Simulation summary

rhombohedral Mg2NiGaO6 in R3, No. 146 / SCAN / net magnetic moment μ: 0.10 Bohr magnetons per atom
tetragonal NaFe2Sb2 in I4/mmm, No. 139, uniaxially strained by +1.6% along [100] / GGA-PBEsol / net magnetic moment μ: 0.81 Bohr magnetons per atom